Simulation summary

| compound | symmetry | system | lab value | method | work function Φ [eV] |
|---|---|---|---|---|---|
| filled β-Mn-type Mo3NPt2 | - | (310) slab | - | r2SCAN | 4.8 |
| Al8Ge | I4/mmm | (301) slab | - | r2SCAN | 4.1 |
| STa2 | Pbcm | (100) slab | - | LDA | 4.5 |
| Si4V5 | Pnma | (121) slab | - | r2SCAN | 4.6 |
| 2H-calcium digermanide | - | (10-10) slab | - | r2SCAN | 3.8 |
| AlGe3Y2 | Pnma | (201) slab | - | r2SCAN | 4.1 |
| PZr3 | P42/n | (120) slab | - | r2SCAN | 3.5 |
| GeS3Sc6 | P21/m | (10-3) slab | - | r2SCAN | 3.1 |
| AlNV2 | P63/mmc | (10-12) slab | - | r2SCAN+rVV10 | 3.9 |
| FeCoSi | Pnma | (001) surface | - | r2SCAN | 4.8 |
| TiVCu | P4/nmm | (110) surface | - | r2SCAN | 4.2 |
| Al2Ti5 | C2/m | (31-1) slab | - | r2SCAN | 4.3 |
| Pd2Ta | Immm | (110) slab | - | r2SCAN | 4.8 |
| Ni4Sn2Sr | I4/mcm | (110) slab, no spin | - | r2SCAN | 2.3 |
| Al2Hf3Pd3 | C2/m | (100) slab | - | r2SCAN | 4.1 |
| Si4TaZr5 | P4/m | (121) slab | - | r2SCAN+rVV10 | 3.9 |
| LiY3Zn2 | P-3m1 | (10-12) surface | - | r2SCAN | 3.1 |
| Al2TiZn | P4/mmm | (111) slab | - | r2SCAN+rVV10 | 4.6 |
| BaN2V | Cmce | (010) slab | - | r2SCAN+rVV10 | 2.2 |
| MnAl2Si | P42/mnm | (111) surface, no spin | - | r2SCAN | 4.4 |
| Al2Au2Ce | P4/nmm | (111) slab | - | r2SCAN | 3.8 |
| Al2B2CoMn2 | Cmmm | (111) slab | - | r2SCAN | 4.8 |
| Pt5Sr | P6/mmm | (30-31) slab | - | r2SCAN | 4.4 |
| Be3Ta | R-3m | (11-26) slab | - | r2SCAN | 4.4 |
| Ge2Hf2Zr | P4/mbm | (201) slab | - | r2SCAN | 4.1 |
| B2 IrAl | Pm-3m | (110) surface | - | r2SCAN+rVV10 | 5.2 |
| ZrSi2 (zirconium disilicide) | Cmcm | (010) slab | ZrSi2 (Cmcm): work function = 3.95 eV | PBEsol | 4.2 |
| Nb6Pd7 | R-3m | (11-26) slab | - | r2SCAN | 4.4 |
| GaHf4P | P4/mcc | (332) slab | - | r2SCAN+rVV10 | 4.2 |
| NbTe4 | P4/mcc | (100) surface | - | r2SCAN+rVV10 | 4.9 |
| BePt2Ta | P4/mmm | (103) slab | - | r2SCAN | 4.8 |
| Bi5TeY6 | C2/m | (10-1) slab | - | r2SCAN+rVV10 | 3.6 |